First-principles data

reaction MoO2(acac)2* → MoO2(CH3C(O)CC(CH3)O)(acac)* + H* on Mo(110) precovered with 1.1 acac per nm², 1.75 nm² cell, acac: acetylacetonate by harmonic transition-state theory on optB88-vdW//rev-vdW-DF2 (remark: the same calculation in rev-vdW-DF2 missed its lab check on clean surfaces' barriers; the barrier may be far too high, as the path may not begin at the reactant's lowest pose; the search may have missed a lower arrangement of the layer; may be too fast, as any rise to the separated fragments isn't counted) → log10 of the reaction probability per collision from the gas (300 °C, if the layer doesn't block it) 0.0
reaction Ti(N(CH3)2)3(Cp)* → Ti(N(CH3)2)3* + (Cp)* on Si-terminated C54-TiSi2(111) precovered with 17.6 Ti per nm², in-plane cell area 1.82 nm² by harmonic transition-state theory on rev-vdW-DF2 (remark: this method missed its lab check on clean surfaces' barriers; the program warned about an electronic state; may be too fast, as any rise to the separated fragments isn't counted) → log10 of the reaction probability per collision from the gas (300 °C) 0.0
Ir(CH2CHCH2)(CO)3* dissociation to Ir(CH2CHCH)(CO)3* + H* on O/Ir(211) with 7.7 O atoms/nm², in-plane cell area 1.82 nm² by harmonic transition-state theory on rev-vdW-DF2 (remark: this method missed its lab check on clean surfaces' barriers; a lower path, on which other bonds change too, may exist; the path may rise further; only an estimate, as no saddle converged; may be too fast, as any rise to the separated fragments isn't counted) → log10 of the reaction probability per collision from the gas (300 °C, if the layer doesn't block it) 0.0
CH3OH* dissociation to CH2OH* + H* on O/Ru(10-15) with 8.9 O atoms/nm², in-plane cell area 1.35 nm² by harmonic transition-state theory on optB88-vdW//rev-vdW-DF2 (remark: the same calculation in rev-vdW-DF2 missed its lab check on clean surfaces' barriers; the layer rearranges into a higher form than its reference, and a lower one may exist; the search may have missed a lower arrangement of the layer; any barrier to entering the layer is left out) → log10 of the reaction probability per collision from the gas (300 °C, if the layer doesn't block it) -2.8
CH3CH2OH(ad) → CH3CHOH(ad) + H(ad) on Cp/Rh(111) (Cp precoverage 1.9 × 10¹⁴ cm⁻²), in-plane cell area 1.57 nm² by harmonic transition-state theory on r2SCAN+rVV10//rev-vdW-DF2 (remark: the same calculation in rev-vdW-DF2 missed its lab check on clean surfaces' barriers; any barrier to entering the layer is left out; the slab's lower magnetic state isn't used) → log10 of the reaction probability per collision from the gas (300 °C, if the layer doesn't block it) -1.3
O transfer to the surface (MoO2Br2* → MoOBr2* + O*) on the Si-terminated (112) slab of tetragonal MoSi2 with a preadsorbed Br layer of 6.5 atoms nm⁻², in-plane cell area 1.24 nm² by harmonic transition-state theory on rev-vdW-DF2 (remark: this method missed its lab check on clean surfaces' barriers; the layer has a lower arrangement that the search missed; the saddle has no imaginary mode on a rigid slab; the surface itself rearranges; may be too fast, as any rise to the separated fragments isn't counted) → log10 of the reaction probability per collision from the gas (300 °C, if the layer doesn't block it) -0.2
the reaction SiH3Cl* → SiH3* + Cl* on Si-terminated TaSi2(10-12) precovered with 9.2 Cl per nm², 1.53 nm² cell by harmonic transition-state theory on rev-vdW-DF2 (remark: this method missed its lab check on clean surfaces' barriers; the layer has a lower arrangement that the search missed; the barrier may be too high, as the path starts above the reactants' lowest state; the surface itself rearranges; counts from the reactant's rearranged layer; the top may be too high, as its layer is in a higher form than the reactant's; may include a further rebuilding of the surface; the layer is metastable) → log10 of the reaction probability per collision from the gas (300 °C, if the layer doesn't block it) -27.5
the reaction NiCp(NO)* → Ni(cyclo[CCHCHCHCH])(NO)* + H* on Ni/Si-terminated NiSi(111) precovered with 2.6 Si per nm², 1.16 nm² cell by harmonic transition-state theory on rev-vdW-DF2 (remark: this method missed its lab check on clean surfaces' barriers; may be too fast, as any rise to the separated fragments isn't counted) → log10 of the reaction probability per collision from the gas (300 °C) 0.0
elementary step Si3H8* ⟶ SiH3SiH2* + SiH3* on NbSi2(10-12) (Si termination) precovered with 7.8 CH3O/nm², in-plane cell area 1.53 nm² by harmonic transition-state theory on r2SCAN+rVV10//rev-vdW-DF2 (remark: the same calculation in rev-vdW-DF2 missed its lab check on clean surfaces' barriers; the surface itself rearranges; only an estimate, as no saddle converged) → log10 of the reaction probability per collision from the gas (300 °C, if the layer doesn't block it) -24.0
AlH(CH3)2* dissociation to AlH(CH3)* + CH3* on the Al termination of θ-CuAl2(001) at a precoverage of 9.6 Cl atoms nm⁻², in-plane cell area 1.46 nm² by harmonic transition-state theory on rev-vdW-DF2 (remark: this method missed its lab check on clean surfaces' barriers; the layer has a lower arrangement that the search missed; the barrier may be too high, as the path starts above the reactants' lowest state; the surface itself rearranges; the layer rearranges into a higher form than its reference, and a lower one may exist; may include a further rebuilding of the surface; any barrier to entering the layer is left out) → log10 of the reaction probability per collision from the gas (300 °C, if the layer doesn't block it) -5.8
reaction Ni(dmap)2* → Ni(dmap)* + dmap* on Al/Ni-terminated NiAl(110) precovered with 11.0 H per nm², 1.64 nm² cell, dmap: 1-dimethylamino-2-propoxide by harmonic transition-state theory on r2SCAN+rVV10//rev-vdW-DF2 (remark: the same calculation in rev-vdW-DF2 missed its lab check on clean surfaces' barriers; the barrier may be far too high, as the path may not begin at the reactant's lowest pose; the saddle has no imaginary mode on a rigid slab; the surface itself rearranges; a lower path may have been missed; any barrier to entering the layer is left out; DFT didn't follow the whole path; may be too fast, as any rise to the separated fragments isn't counted) → log10 of the reaction probability per collision from the gas (300 °C, if the layer doesn't block it) 0.0
reaction Co(iPr-amd)2* → Co(CH3CH(CH3)NC(CH2)NCH(CH3)CH3)(iPr-amd)* + H* on Si-terminated CoSi2(111) precovered with 2.0 N(CH3)2 per nm², 1.49 nm² cell, iPr-amd: N,N'-diisopropylacetamidinate by harmonic transition-state theory on RPBE//rev-vdW-DF2 (remark: may be too fast, as any rise to the separated fragments isn't counted; may be bound too weakly, as this method favours another spin) → log10 of the reaction probability per collision from the gas (300 °C, if the layer doesn't block it) -33.7